Computed values

formula	case	method	remark	spacing between the facing atomic planes of layers 1 and 2 (from the bottom) [Å]	spacing between the facing atomic planes of layers 2 and 3 (from the bottom) [Å]	spacing between the facing atomic planes of layers 3 and 4 (from the bottom) [Å]	spacing between the facing atomic planes of layers 4 and 5 (from the bottom) [Å]	spacing between the facing atomic planes of layers 5 and 6 (from the bottom) [Å]
6L MoS2 (AbA BcB AbA BcB CaC AbA)	sites labeled bottom to top, uppercase for anions and lowercase for cations	rev-vdW-DF2	not checked against measurements	3.016	3.016	3.016	3.015	3.016